Computed values

Crystal & Symmetry & System & Functional & Remark & Result \\
\hline
amorphous Ga-Zn oxide (Ga:Zn = 2:1) & - & O atom (bonded to 2 Ga and 1 Zn; 3.12 Å from the defect) at an O vacancy holding one H (charge +1; as H on metal; the missing O was bonded to 3 Ga; nearest metals Ga at 1.8 Å, Ga at 2.0 Å, Ga at 2.3 Å, Ga at 3.3 Å and Zn at 3.4 Å) & r²SCAN & such values missed their lab check; a learned potential made the glass & quadrupole coupling C_Q of ¹⁷O 5.87 MHz; field-gradient asymmetry η 0.58 \\
amorphous InGaZnO$_{4}$ bearing 6.9 OH groups per square nanometer & - & F atom (bonded to Zn and Ga of the surface) of reacted NF3 (split into FNO (with O from the slab, with no bond to the surface), F (on Ga and Zn) and F (on Ga)), coverage 0.86 per nm² & r²SCAN ΔSCF on r²SCAN+rVV10 geometries & not checked against measurements; one small patch, and a learned potential made the glass; the surface is metastable, as it has a lower form; other products may be lower & core-level F 1s binding-energy shift (relative to F bonded to N in gaseous NF3) -4.92 eV; initial-state part of the F 1s shift (relative to F bonded to N in gaseous NF3) -3.08 eV; final-state (screening) part of the F 1s shift (relative to F bonded to N in gaseous NF3) -1.84 eV \\
Co (0001), bare & - & MoCl5 adsorbed on a full inhibitor layer of acetylacetone (enol) (bound by Hacac → C5H7O2* + ½ H2; 2.7 per nm²), less one molecule per cell,, 1.47 nm² cell & r²SCAN+rVV10 & the inhibitors move aside, over an unknown barrier & shortest distance from the molecule's Cl to the surface's Co 2.35 Å; shortest distance from the molecule's Mo to the surface's Co 2.37 Å; height of the precursor's Mo above the undisturbed layer's top heavy atom -1.0 Å; net Bader charge of the adsorbed molecule -1.63 e \\
GaN & P6$_{3}$mc, #186 & wurtzite structure, in biaxial tension in (11-20), equal strains in the plane, free along its normal & r²SCAN & past the first instability in r2SCAN & strain normal to the plane (at 14% biaxial strain) -4.0 %; strain normal to the plane (at 16% biaxial strain) -3.9 %; strain normal to the plane (at 18% biaxial strain) -3.8 % \\
clean RuAl(110) & - & In atom (in CH3In; bonded to C, and to 2 Ru and 2 Al of the surface) of reacted InMe3 (split into CH3In (on Al and Ru) and 2 × CH3 (on Al and Ru)), coverage 1.00 per nm² & RPBE ΔSCF on r²SCAN+rVV10 geometries & its lab check passed, but had no case like this; its calibration, in a metal, may not carry over; other products may be lower & core-level In 3d5/2 binding energy (from the Fermi level, calibrated to one measured line) 443.80 eV \\
Cl on O's site in amorphous In-Ga-Zn oxide (In:Ga:Zn = 1:3:6) & - & Fermi level at the conduction band minimum, against ½Cl2 and ½O2 & HISS & a learned potential made the glass; not checked against measurements & standard deviation over sites of the formation energy (charge +1) 0.83 eV \\
substitutional Cu at the Ir site 3.5 Å below the Si-terminated IrSi(011) surface & - & axes b < a < c & rev-vdW-DF2 & - & height of Cu above the clean surface's top atoms -3.40 Å; displacement of Cu from the lattice site 0.16 Å; distance from Cu to the nearest Si 2.45 Å; distance from Cu to the nearest Ir 2.72 Å; Bader charge of Cu 0.07 e; largest displacement of a host atom 0.25 Å \\
hydroxylated m-HfO$_{2}$($\bar{1}$11), OH_t = 2.3 nm⁻² and OH_br = 2.3 nm⁻² (t = terminal, br = bridging) & - & reaction O-H* + (O)2Hf(NMe2)2* → (O)3Hf(NMe2)* + HNMe2 (later ligand exchange; following O-H* + Hf(NMe2)4 → O-Hf(NMe2)3* + HNMe2 and then O-H* + O-Hf(NMe2)3* → (O)2Hf(NMe2)2* + HNMe2; the grafted Hf is bonded to four O of the surface), 1.31 nm² cell & r²SCAN+rVV10 & - & zero-point correction to the activation barrier (from the start of the path) -0.10 eV \\
mono-Cl-terminated Si(100)-(2×1) (one Cl bonded to each dimer atom) & - & etch step (*O)2(*SiCl)SiCl + HCl(g) → (*O)2SiCl2 + *SiHCl (HCl breaking the Si-Si dimer bond; O inserted in two of its back bonds), 1.18 nm² cell & transition-state theory on rev-vdW-DF2//r²SCAN+rVV10 & r2SCAN+rVV10 missed its lab check on barriers & log10 of the rate of crossing the barrier in s⁻¹ (from the gas at 1 Torr, per free site, 25 °C) -23.3; log10 of the rate of crossing the barrier in s⁻¹ (from the gas at 1 Torr, per free site, 250 °C) -12.1; log10 of the rate of crossing the barrier in s⁻¹ (from the gas at 1 Torr, per free site, 600 °C) -6.0; log10 of the rate constant of crossing the barrier in s⁻¹ (from the adsorbed state, 25 °C) -16.3 \\
β-Si$_{3}$N$_{4}$ & - & $\mathrm{O_{i}}$–$\mathrm{O_{i}}$ center, charge -2, on the N site with 3 Si at 1.73 to 1.74 Å, atom: O with 3 Si at 1.67 to 2.00 Å, part of the defect & PBEsol ΔSCF on r²SCAN geometries & such values missed their lab check & core-level O 1s binding-energy shift (relative to O on N's site at charge +1) -4.22 eV \\
the reaction SiCl3N(CH3)2* → SiCl2N(CH3)2* + Cl* on Si-terminated hexagonal MoSi2(10-11) & - & - & r²SCAN+rVV10//rev-vdW-DF2 & the same calculation in rev-vdW-DF2 missed its lab check; the saddle is mainly another motion than the bond's breaking & activation barrier from the adsorbed reactant 0.77 eV; energy of the transition state relative to the gas-phase reactant 0.09 eV \\
aqueous cleavage of the Si-N bond of Si(NH2)2F-NHSiH3 (a cluster model of silicon nitride) by acetic acid & - & 3 further explicit waters, etchant at 1 mol/L, associative path & r²SCAN-D4/SMD//B3LYP-D4 & this method missed its lab check; the change with temperature is unreliable; probably overstates the barrier, as another protonated group would leave first; ωB97M-V's Si-N barriers are far below those from measured etch rates & log10 of the Eyring rate per bond in s⁻¹ (80 °C, 1 mol/L of etchant) 5.8 \\
gas-phase dissociative ionization e⁻ + InMe(vinyl) → In(vinyl) + CH3⁺ + 2 e⁻ & - & - & CCSD(T)//ωB97X-D3(BJ) & not checked against measurements & thermochemical threshold energy at 0 K 10.81 eV \\
amorphous Ga$_{2}$O$_{3}$ (a-Ga$_{2}$O$_{3}$) & - & Ga atom (neighbours O at 1.90, 1.94, 1.95, 1.97 and 1.98 Å; nearest metal Ga at 2.76 Å; 4.47 Å from the defect) at an O vacancy (charge +1; the missing O was bonded to 3 Ga; nearest metals Ga at 1.9 Å, Ga at 2.3 Å, Ga at 2.9 Å, Ga at 3.2 Å and Ga at 3.5 Å) & LAK on r²SCAN geometries & not checked against measurements; a learned potential made the glass; the isotropic part lacks core polarization; this form is never the stable one in HSE06 & isotropic ⁶⁹Ga hyperfine coupling 17.5 MHz; principal ⁶⁹Ga hyperfine value (smallest in size) 17.0 MHz; principal ⁶⁹Ga hyperfine value (middle in size) 17.4 MHz; principal ⁶⁹Ga hyperfine value (largest in size) 18.3 MHz \\
Si(nPr)(OMe)3 adsorbed on bare W(110) & - & coverage 0.67 per nm², reacted: split into SiC5H13O2 (on W) and CH3O (on W), 1 Si-O bond opened & r²SCAN+rVV10 & this method missed its lab check; other products may be lower & reactive adsorption energy from the gas (negative if exothermic) -2.76 eV \\
Ni at the Σ9 symmetric tilt grain boundary with [1$\bar{1}$0] tilt axis and (221) habit plane in fcc Rh & - & substituting for Rh 1.7 Å from the boundary plane, one solute atom per 0.87 nm² & r²SCAN & this method missed its lab check & segregation energy from a substitutional site in bulk Rh (negative if bound) 0.00 eV \\
single gas-phase pair of neutral V and Re atoms & - & lowest electronic state found, the interaction energy over the bare nuclei's repulsion & scalar-relativistic r²SCAN & not checked against measurements & screening function (0.7 Å apart) 0.0187; screening function (0.8 Å apart) 0.0120; screening function (0.9 Å apart) 0.00768 \\
Nd-doped zinc-blende AlN (8.33% of cations replaced) & - & stress-free, one quasi-random Al44Nd4N48 cell & HSE06 on r²SCAN+rVV10 geometries & not checked against measurements; 4f levels left out & highest filled level relative to the wurtzite phase's (aligned at the anions) -0.14 eV; lowest empty level relative to the wurtzite phase's (aligned at the anions) -0.66 eV \\
intermediate of the gas-phase protolysis Ru(EtCp)(dmpd) + HI → Ru(EtCp)I + Hdmpd & - & singlet, whose only reacting bonds are the old Ru-C and the new H-C; Hdmpd: 2,4-dimethyl-1,3-pentadiene, dmpd: 2,4-dimethylpentadienyl & ωB97X-D3(BJ) & - & H-C distance (bond that the reaction forms) 1.21 Å; H-C Mayer bond order (bond that the reaction forms) 0.64 \\
Ir/Ir(111), single adatom & - & unreacted with the surface & r²SCAN+rVV10 & this method missed its lab check & binding energy against the free atom (positive if bound) 5.42 eV \\
Al(N(CH$_{3}$)$_{2}$)I2* on Al/Sc-terminated Al$_{3}$Sc(111) & - & - & rev-vdW-DF2 & - & zero-point energy change on adsorption 0 eV; net Bader charge on the adsorbate -0.84 e; work function change on adsorption (one adsorbate per 1.16 nm²) -0.18 eV; highest harmonic wavenumber of the adsorbate 2990 cm-1 \\
α-SnO & P4/nmm, #129 & point defect $\mathrm{Li_{Sn}}$, in the growth that favours it most, with chemical potentials relative to the elements of -1.95 eV for Li and 0 eV for Sn & r²SCAN+rVV10 with HSE06 band edges + a hydrogenic model with r²SCAN's band mass & an unsure finite-size correction; not checked against measurements & formation energy with Fermi level at valence band top (charge 0) 0.51 eV \\
RhSi & Pnma, #62 & $\mathrm{B_{i}}$ diffusion & PBEsol on rescaled r²SCAN geometries & not checked against measurements & migration barrier for diffusion along [100] (without zero-point energy) 1.05 eV; migration barrier for diffusion along [100] (with zero-point energy from r2SCAN) 1.05 eV \\
gas-phase reaction CoCp(chd) → Co(chd) + Cp & - & chd: 1,3-cyclohexadiene & a collision-limit estimate on ωB97M-V//PBE0-D3(BJ) & not checked against measurements; unsure, as CCSD(T) disagrees; a ground state's spin is unsure & log10 of an upper bound on the high-pressure rate constant in s⁻¹ (200 °C) -24.3; log10 of an upper bound on the high-pressure rate constant in s⁻¹ (300 °C) -16.4; log10 of an upper bound on the high-pressure rate constant in s⁻¹ (400 °C) -10.9 \\
Ti at the Σ17 (530)[001] symmetric tilt boundary in bcc Mo & - & substituting on the most compressed Mo site, one solute atom per 0.87 nm² & r²SCAN & this method missed its lab check & segregation energy from a substitutional site in bulk Mo (negative if bound) 0.25 eV \\
CH$_{2}$C(O)CH$_{2}$O(ads) → CH$_{2}$C(CH$_{2}$)O(ads) + O(ads) on the Cu(111) surface & - & - & rev-vdW-DF2 & this method missed its lab check & activation barrier from the adsorbed reactant 1.03 eV \\
Si0.5Ge0.5(100)-(2×1), with one H on each dimer atom & - & Hf atom (bonded to H and 4 Br) of intact adsorbed HfBr4, coverage 0.82 per nm² & r²SCAN+rVV10 & one random arrangement of the alloy & bond length Hf-H 2.27 Å; shortest bond length Hf-Br 2.45 Å; longest bond length Hf-Br 2.47 Å; height above the adsorbate-free surface's top heavy atom 3.5 Å \\
antipolar orthorhombic (Pbca) HfO2 with Er on 6.25% of the cation sites and compensating vacancies on 1.56% of the O sites & - & stress-free, one quasi-random Hf30Er2O63 cell & r²SCAN+rVV10 & not checked against measurements & energy relative to the polar Pca21 phase -15.3 meV per formula unit \\
CaZnPb & P63/mmc & r2SCAN structure & PBEsol + Boltzmann transport with a constant mean free path & the same calculation in r2SCAN missed its lab check; the mean Hall coefficient's sign depends on the scattering that is assumed; so anisotropic that a polycrystal's value can lie far from the mean & ordinary weak-field Hall coefficient at 295 K (negative if electron-like) (field along a) -6.81 ×10⁻¹⁰ m³/C; ordinary weak-field Hall coefficient at 295 K (negative if electron-like) (field along c) -15.1 ×10⁻¹⁰ m³/C; ordinary weak-field Hall coefficient at 295 K (negative if electron-like) (averaged over directions) -9.58 ×10⁻¹⁰ m³/C \\
a-BN (sp²) & - & reaction B-N + H2 → B-H + H-N of one molecule with one B-N bond, at one 1.45 Å bond picked as typical, with the attacked B bonded to 3 N, and the leaving N to 3 B at angles of 116° and 130° to the bond & transition-state theory on r²SCAN+rVV10 & not checked against measurements; the glass is a bond-switching model; the attacked bond doesn't fully break; no tunnelling or back reaction & log10 of the prefactor in s⁻¹ (including the zero-point term, 25 °C) 12.8; log10 of the rate constant in s⁻¹ (once the molecule is beside the bond, 400 °C) 7.6; log10 of the rate per bond in s⁻¹ (in equilibrium with the gas at 1 bar, 400 °C) -9.0; log10 of the prefactor in s⁻¹ (including the zero-point term, 400 °C) 12.6; log10 of the rate constant in s⁻¹ (once the molecule is beside the bond, 900 °C) 9.6; log10 of the rate per bond in s⁻¹ (in equilibrium with the gas at 1 bar, 900 °C) -2.5 \\
free-standing Hf$_{0.5}$Zr$_{0.5}$O$_{2}$ slab (parent phase: monoclinic P21/c, orientation: ($\bar{1}$11), cation layers: 2) & - & Hf and Zr in alternate planes, in-plane lattice relaxed, with areas as cut, bare & r²SCAN+rVV10 & not checked against measurements; the k-mesh can miss a band edge & electron affinity (from the bulk band edge, face with the higher vacuum level) 2.96 eV; electron affinity (from the bulk band edge, face with the lower vacuum level) 2.84 eV \\
bare MgO(100) & - & surface O atom (bonded to 4 Mg, and to Si of the adsorbate; 0.5 Å above the adsorbate-free surface's top heavy atom) beside intact adsorbed SiH2Cl2, coverage 0.71 per nm² & r²SCAN+rVV10 & a bond of the surface opens & shortest bond length O-Mg 2.27 Å; longest bond length O-Mg 2.28 Å; bond length O-Si (to the adsorbate) 1.68 Å \\